When MnMgGe2O6 in C2/c is calculated with r²SCAN+U, the ΔHf is -2.21 eV atom⁻¹.
When RhHg2F8 in P-1 is calculated with r2SCAN, the 300 K effective density of valence-band states NV is 2.2e+21 cm⁻³, the VB1–VB2 splitting in the spin channel of the VBM is 0.14 eV and the energy spacing ΔE between the α- and β-spin valence-band tops is 0.28 eV.
We ran HSE06 on WCaON2 in P1 and found that its calculated band gap is 1.63 eV.
When Ir2InTe3 in P-3m1 is calculated with r²SCAN+rVV10, the real relative permittivity (n² − k²) at 633 nm is 2.3 and the dielectric loss factor ε″ at 633 nm wavelength is 18.
We ran r2SCAN on AlZnAu2 in C2/m and found that its Au 5d partial density of states at the Fermi level per eV per Au atom is 0.058, its Zn 3d partial density of states at the Fermi level per eV per Zn atom is 0.006 and its Al 3p partial density of states at the Fermi level per eV per Al atom is 0.24.
When Al3NiSc4 in P4/mmm is calculated with r2SCAN, the real relative permittivity (n² − k²) at 633 nm is -0.38 and the dielectric loss factor ε″ at 633 nm wavelength is 23.
We ran r²SCAN+rVV10 shifted to the HSE06 gap on TiMgRb2S4 in I-4 and found that its refractive index perpendicular to the c axis at 589 nm is 2.21 and its refractive index at 589 nm for light polarized along c is 2.08.
We ran r2SCAN on ZnY6Se5 in C2/m and found that its distance between the nearest yttrium and zinc atoms is 2.80 Å and its distance between the nearest yttrium and selenium atoms is 2.90 Å.
When Rh6ZrMg5 in Cmmm is calculated with r2SCAN, the Zr 4d partial density of states at the Fermi level per eV per Zr atom is 0.29 and the Rh 4d partial density of states at the Fermi level per eV per Rh atom is 0.46.
When NpLa3Rb3O8 in R-3m is calculated with r2SCAN, the calculated smallest valence-to-conduction band separation at the same k-point is 1.32 eV and the calculated band gap with SOC is 1.14 eV.
We ran r²SCAN shifted to the HSE06 gap on HfNa8P4 in Fd-3m and found that its zero-frequency electronic refractive index is 2.40, its optical dielectric constant is 5.77, its optical constant n at 589 nm is 2.74, its direct absorption onset at α = 1 μm⁻¹ is 2.56 eV, its calculated onset energy in excess of the band gap Eg is 0.48 eV and its direct absorption onset at α = 10 μm⁻¹ is 2.79 eV.
We ran r2SCAN on Cu2Sc2Sb in P4/mbm and found that its abs. cross section per particle volume (small sphere in water, 400–700 nm) is 16 μm²/μm³ and its abs. cross section per particle volume (small sphere in water, 700–1350 nm) is 4.5 μm²/μm³.
We ran r²SCAN+U on PtCoY2O6 in P2_1/c and found that its stiffness coefficient c44 is 88.9 GPa, its stiffness coefficient c55 is 51.8 GPa, its stiffness coefficient c66 is 67.4 GPa, its stiffness coefficient c15 is 7.9 GPa, its stiffness coefficient c25 is 4.8 GPa and its stiffness coefficient c35 is -12.9 GPa.
We ran r2SCAN on K2PtC4N4Cl2 in P2_1/c and found that its N 2p electron count per atom (filled states) is 3.6, its VBM-referenced center of mass of the occupied N 2p partial DOS is -1.97 eV, its Cl 3p electron count per atom (filled states) is 5.4 and its VBM-referenced center of mass of the occupied Cl 3p partial DOS is -1.16 eV.
We ran r2SCAN on AgCu3 in Imma and found that its density of states at the Fermi level is 0.28 per eV per atom.
We ran r2SCAN on Zn2CoY3 in Pnma and found that its EFG Vzz (Co) is -1.03 ×10²¹ V/m², its ηQ(Co) is 0.21, its magnitude of e²qQ/h at the Co site is 10.5 MHz and its frequency of the uppermost Co NQR line is 2.23 MHz.